Simulation summary

WC gives a (010) thin film of Cu₂Ni (~11 Å thick) a DOS near E_F (about ±0.2 eV) of 0.776 states/eV per atom.
PBEsol predicts that Au₂InSn (100) in #31 (film 4.0 angstroms in thickness) (remark: doubtful) has a DOS near E_F (about ±0.2 eV) of 0.362 states/eV per atom.
r2SCAN+rVV10 predicts that GeSb₂Se₂Te₂ (101̄1) in #166 (film 7.1 angstroms in thickness) has a DOS near E_F (about ±0.2 eV) of 0.367 states/eV per atom.
PBE gives O₄VW in #65 (remark: not the ground state) a DOS near E_F (about ±0.2 eV) of 0.414 states/eV per atom, a spin polarization near E_F of 43.23 % and a maximum atom-resolved spin moment of 1.772 μ_B.
PBEsol gives As₄CaNi₄Sr (010) in #12 (film 4.1 angstroms in thickness) a DOS near E_F (about ±0.2 eV) of 0.542 states/eV per atom.
LDA predicts that GeSi₂Sn in #160 (remark: doubtful) has a DOS near E_F (about ±0.2 eV) of 0.058 states/eV per atom.
PBE gives B33 NiTi a DOS near E_F (about ±0.2 eV) of 0.675 states/eV per atom.
PBEsol predicts that cobalt monoboride (100) in #62 (film 5.1 angstroms in thickness) has a DOS near E_F (about ±0.2 eV) of 0.783 states/eV per atom.
PBE predicts that HfVSi4 in Amm2 has a DOS near E_F (about ±0.2 eV) of 0.602 states/eV per atom.
PBEsol gives GeMoSi (110) in #107 (film 4.6 angstroms in thickness) a DOS near E_F (about ±0.2 eV) of 0.739 states/eV per atom.
PBEsol gives molybdenum diarsenide (100) in #12 (film 11.9 angstroms in thickness) a DOS near E_F (about ±0.2 eV) of 0.588 states/eV per atom.
RPBE predicts that the (11-20) surface of TiNiSi4 in R-3m (5.5 Å film) has a DOS near E_F (about ±0.2 eV) of 0.585 states/eV per atom.